DFT results

Sc3CoPt2 (space group Cmmm), neutral Co vacancy; DFT-r2SCAN; change of the net moment by a vacancy: -2.44 μB
Ti2CN (space group R-3m), neutral N vacancy; DFT-r2SCAN; change of the net moment by a vacancy: 0.00 μB
intermetallic Dy3ThRu3 (space group R3m), neutral Dy vacancy; DFT-r2SCAN (remark: 4f moments left out); change of the net moment by a vacancy: 0.00 μB
intermetallic Cu2Au7 (space group P-31m), neutral Cu vacancy; DFT-r2SCAN; change of the net moment by a vacancy: 0.00 μB